{"compound": "SiS2-type BeCl2", "method": "DFT (LDA)", "calculated smallest direct gap [eV]": 6.430}